r2SCAN with HSE06 band edges gives interstitial Fe in monoclinic ZrO2 [P21/c] (remark: further charges may be stable) an E(+4/+3) - E<sub>VBM</sub> of 0.73 eV.
HSE06 gives the point defect Sb<sub>i</sub> in In<sub>2</sub>AlSb<sub>3</sub> [I-4m2, no. 119] (remark: further charges may be stable) an E(+3/+1) - E<sub>VBM</sub> of 0.00 eV, an E<sub>CBM</sub> - E(+3/+1) of 0.93 eV, an E(+1/0) - E<sub>VBM</sub> of 0.29 eV, an E<sub>CBM</sub> - E(+1/0) of 0.65 eV, an E(0/-1) - E<sub>VBM</sub> of 0.77 eV and an E<sub>CBM</sub> - E(0/-1) of 0.17 eV.
HSE06 gives the point defect Ni<sub>V</sub> in Bi<sub>4</sub>V<sub>2</sub>O<sub>11</sub> [P-1, no. 2] (remark: further charges may be stable) an E(+3/+2) - E<sub>VBM</sub> of 0.56 eV and an E<sub>CBM</sub> - E(+3/+2) of 2.74 eV.
r2SCAN with HSE06 band edges gives the point defect Zr<sub>La</sub> in La<sub>4</sub>Si<sub>2</sub>O<sub>7</sub>S<sub>3</sub> [I4<sub>1</sub>/amd, no. 141] (site 16h at 0 0.01 0.34) (remark: further charges may be stable) an E(-1/-3) - E<sub>VBM</sub> of 3.71 eV and an E<sub>CBM</sub> - E(-1/-3) of 0.03 eV.
r2SCAN with HSE06 band edges gives the point defect W<sub>Nb</sub> in monoclinic SrNb<sub>2</sub>O<sub>6</sub> (site 4e at 0.01 0.53 0.14) an E(+1/0) - E<sub>VBM</sub> of 4.08 eV and an E<sub>CBM</sub> - E(+1/0) of 0.45 eV.
DD-RSH-CAM predicts that F on O's site in V2O5 [Pnma] (site 4c at 0.29 0.25 0.88) has an E(+1/0) - E<sub>VBM</sub> of 2.55 eV and an E<sub>CBM</sub> - E(+1/0) of 2.37 eV.
HSE06 predicts that the point defect Sr<sub>Ge</sub> in zinc-blende GeSi [F-43m, no. 216] (remark: further charges may be stable) has an E(0/-1) - E<sub>VBM</sub> of 0.33 eV, an E<sub>CBM</sub> - E(0/-1) of 0.77 eV, an E(-1/-2) - E<sub>VBM</sub> of 0.77 eV and an E<sub>CBM</sub> - E(-1/-2) of 0.33 eV.
r2SCAN with HSE06 band edges gives Mg on Ti's site in rutile TiO2 [P42/mnm] (remark: further charges may be stable) an E(0/-2) - E<sub>VBM</sub> of 0.23 eV.
r2SCAN with HSE06 band edges gives N on O's site in zircon-type ScVO4 [I41/amd] (remark: further charges may be stable) an E(+1/-1) - E<sub>VBM</sub> of 1.97 eV and an E<sub>CBM</sub> - E(+1/-1) of 2.20 eV.
HSE06 predicts that the point defect Fe<sub>In</sub> in zinc-blende InP [F-43m, no. 216] has an E(0/-1) - E<sub>VBM</sub> of 0.58 eV and an E<sub>CBM</sub> - E(0/-1) of 0.84 eV. Experimentally, InP (F-43m) has a defect level above the valence band of 650 meV (for Fe, acceptor) and a defect level below the conduction band of 0.64 eV (for Fe, deep acceptor, substitutional on In site, approximate).
r2SCAN with HSE06 band edges gives the point defect Sn<sub>N</sub> in spinel Sn<sub>3</sub>N<sub>4</sub> [Fd-3m, no. 227] an E(+1/0) - E<sub>VBM</sub> of 1.63 eV.
HSE06 predicts that the point defect As<sub>W</sub> in 2H-WS<sub>2</sub> [P6<sub>3</sub>/mmc, no. 194] (remark: further charges may be stable) has an E(0/-1) - E<sub>VBM</sub> of 0.31 eV and an E<sub>CBM</sub> - E(0/-1) of 1.24 eV.
r2SCAN with HSE06 band edges gives the point defect Ni<sub>Hf</sub> in Hf<sub>2</sub>(CN<sub>2</sub>)N<sub>2</sub> [P-3m1, no. 164] an E(+2/+1) - E<sub>VBM</sub> of 0.25 eV and an E(+1/0) - E<sub>VBM</sub> of 0.42 eV.
HSE06 gives the point defect Ba<sub>Ga</sub> in cubic GaAs an E(+1/0) - E<sub>VBM</sub> of 0.34 eV, an E<sub>CBM</sub> - E(+1/0) of 1.01 eV, an E(0/-1) - E<sub>VBM</sub> of 0.61 eV and an E<sub>CBM</sub> - E(0/-1) of 0.74 eV.
r2SCAN+rVV10 with HSE06 band edges gives the point defect Cd<sub>i</sub> in MgCdTe<sub>2</sub> [Cm, no. 8] (remark: further charges may be stable) an E(+2/0) - E<sub>VBM</sub> of 1.60 eV and an E<sub>CBM</sub> - E(+2/0) of 0.78 eV.
HSE06 gives Y on Cu's site in Y3Cu3Sb4 [I-43d] (remark: further charges may be stable) an E(+2/+1) - E<sub>VBM</sub> of 0.45 eV and an E<sub>CBM</sub> - E(+2/+1) of 0.18 eV.
HSE06 gives the point defect Mg<sub>Li</sub> in Li<sub>3</sub>TlTiS<sub>4</sub> [P-43m, no. 215] (remark: further charges may be stable) an E(0/-1) - E<sub>VBM</sub> of 3.00 eV and an E<sub>CBM</sub> - E(0/-1) of 0.61 eV.
r2SCAN with HSE06 band edges predicts that the point defect W<sub>Bi</sub> in YBiO<sub>4</sub> [P2/c, no. 13] (remark: further charges may be stable) has an E(+1/0) - E<sub>VBM</sub> of 2.15 eV and an E<sub>CBM</sub> - E(+1/0) of 0.01 eV.
r2SCAN with HSE06 band edges predicts that the point defect F<sub>O</sub> in Ba<sub>4</sub>Sb<sub>6</sub>O<sub>19</sub> [I23, no. 197] (site 2a at 0 0 0) (remark: further charges may be stable) has an E(+1/0) - E<sub>VBM</sub> of 2.73 eV.
HSE06 gives the point defect V<sub>Ge</sub> in Y<sub>3</sub>CuGeS<sub>7</sub> [P6<sub>3</sub>, no. 173] (remark: further charges may be stable) an E(+2/0) - E<sub>VBM</sub> of 1.05 eV and an E<sub>CBM</sub> - E(+2/0) of 1.81 eV.
HSE06 gives interstitial B in Al4B6O15 [R3] (remark: further charges may be stable) an E(+3/+1) - E<sub>VBM</sub> of 2.78 eV, an E(+1/0) - E<sub>VBM</sub> of 3.82 eV and an E<sub>CBM</sub> - E(+1/0) of 3.94 eV.
DD-RSH-CAM gives the point defect Ge<sub>P</sub> in B<sub>6</sub>P [R-3m, no. 166] an E(0/-1) - E<sub>VBM</sub> of 0.74 eV and an E<sub>CBM</sub> - E(0/-1) of 2.62 eV.
DD-RSH-CAM predicts that the point defect Te<sub>Sb</sub> in ScSbSe<sub>3</sub> [R3m, no. 160] has an E(+1/-3) - E<sub>VBM</sub> of 0.29 eV and an E<sub>CBM</sub> - E(+1/-3) of 0.97 eV.
HSE06 gives the point defect V<sub>Ba</sub> in Ba<sub>2</sub>Ga<sub>6</sub>O<sub>11</sub> [Pnnm, no. 58] (site 4g at 0.03 0.15 0) (remark: further charges may be stable) an E(+2/0) - E<sub>VBM</sub> of 0.13 eV, an E<sub>CBM</sub> - E(+2/0) of 4.41 eV, an E(0/-1) - E<sub>VBM</sub> of 0.46 eV and an E<sub>CBM</sub> - E(0/-1) of 4.08 eV.
r2SCAN with HSE06 band edges gives the point defect V<sub>W</sub> in WO<sub>3</sub> [P2<sub>1</sub>/c, no. 14] an E(-2/-6) - E<sub>VBM</sub> of 2.43 eV and an E<sub>CBM</sub> - E(-2/-6) of 0.65 eV.
HSE06 gives the point defect Cr<sub>Si</sub> in amorphous Si<sub>42.86</sub>N<sub>57.14</sub> (mean over sites) (remark: this method failed its lab check in oxides; a learned potential made the glass) an E(+1/-1) - E<sub>VBM</sub> of 1.29 eV and an E<sub>CBM</sub> - E(+1/-1) of 2.91 eV.
HSE06 predicts that Zn vacancy in BeZnSn2As4 [I-4] has an E(+2/+1) - E<sub>VBM</sub> of 0.08 eV and an E<sub>CBM</sub> - E(+2/+1) of 1.07 eV.
r2SCAN with HSE06 band edges predicts that the point defect F<sub>O</sub> in Y<sub>3</sub>ONS<sub>2</sub> [C2/m, no. 12] (remark: further charges may be stable) has an E(+1/0) - E<sub>VBM</sub> of 3.16 eV.
r2SCAN+rVV10 with HSE06 band edges predicts that the point defect Mn<sub>Ag</sub> in AgAuCl<sub>4</sub> [C2/c, no. 15] has an E(+1/0) - E<sub>VBM</sub> of 1.56 eV and an E<sub>CBM</sub> - E(+1/0) of 0.21 eV.
DD-RSH-CAM predicts that the point defect Sb<sub>In</sub> in InAlSb<sub>2</sub> [I-42d, no. 122] (remark: further charges may be stable) has an E(+2/+1) - E<sub>VBM</sub> of 0.37 eV.
HSE06 gives the point defect H<sub>i</sub> in half-Heusler LaPdBi (remark: further charges may be stable) an E(+1/-1) - E<sub>VBM</sub> of 0.04 eV and an E<sub>CBM</sub> - E(+1/-1) of 0.43 eV.
r2SCAN with HSE06 band edges predicts that Ni on Y's site in LaY7O12 [C2/c] (site 8f at 0.22 0.25 0.72) (remark: further charges may be stable) has an E(+3/+2) - E<sub>VBM</sub> of 0.51 eV.